DFT results

Formula & Space group & Functional & Remark & K_0 [GPa] \\
\hline
MgZnO2 & P3m1, trigonal & vdW-DF2 & - & 114 \\
SiGe5N8 & I-4, tetragonal & PBE & - & 193 \\
SnSi2Ge3 & Cmc21, orthorhombic & PET-MAD-S 1.6 (machine-learned potential) & - & 68 \\
ScInSiGeO7 & P1 & MACE-MPA-0 (machine-learned potential) & - & 139 \\
Si3As4 & P-43m, cubic & PBE & - & 58 \\
TaWGe2Si2 & C2/m, monoclinic & PET-OMAD-S (machine-learned potential) & - & 181 \\
Ge7C & P-3m1, trigonal & PET-OMat-S (machine-learned potential) & - & 66 \\
MgCdZn3Se5 & Imm2, orthorhombic & PBEsol & - & 59 \\
BiSbO2Br2 & Imma, orthorhombic & PBE+D3(BJ) & - & 40 \\
WMoN2 & P-3m1, trigonal & PET-OMAD-S (machine-learned potential) & - & 359 \\
Ni3PtAs8 & R-3 & PET-OMat-S (machine-learned potential) & - & 117 \\
ZrTiN & Cmmm, orthorhombic & PBEsol & - & 201 \\
Ge4Te3Se & R3m, rhombohedral & PBEsol & - & 42 \\
Ti2TaNbSi8 & Pm, monoclinic & PET-MAD-S 1.6 (machine-learned potential) & - & 141 \\
Al4P2AsSb & Pm, monoclinic & PET-OMat-S+D3(BJ) (machine-learned potential) & - & 72 \\
Al6P2NAs3 & P31m, trigonal & PBE & - & 84 \\
Mg8Si3Ge & Pm-3m & PET-OMat-S (machine-learned potential) & - & 62 \\
AlB2-type yttrium diboride & - & PBEsol & - & 173 \\
CsRbSnI6 & F-43m & PET-OMat-S (machine-learned potential) & - & 10 \\
HfNbTa6Si8 & Amm2, orthorhombic & PET-OMat-S (machine-learned potential) & - & 167 \\
TiAlO3 & R3c, rhombohedral & PBEsol & - & 219 \\
Ru2CoNi & Pmmm & PBEsol & - & 292 \\
TiWAsP & Imm2 & PET-OMAD-S (machine-learned potential) & - & 179 \\
MnBiFeRuO6 & R3 & CHGNet 0.3.0 (machine-learned potential) & not the ground state & 111 \\
CaAl2SnO6 & R-3, rhombohedral & SevenNet-0 (machine-learned potential) & - & 114 \\
AlIn3Ga2Te4S4 & Pm & PET-OMat-S (machine-learned potential) & - & 35 \\
MoGeSi & I4mm, tetragonal & PBE & - & 180 \\
Na2ClF & P4/mmm, tetragonal & MACE-MPA-0 (machine-learned potential) & - & 27 \\
TaNb5As3P3 & Cm, monoclinic & MACE-MPA-0 (machine-learned potential) & - & 199 \\
Cd3Hg2Te5 & R3m, rhombohedral & PBE+D4 & - & 40 \\
Hf2ZrTiN4 & C2/m, monoclinic & PBEsol & - & 273 \\
Cd2HgZn2Se5 & Cm, monoclinic & Stillinger-Weber (force field) & - & 59 \\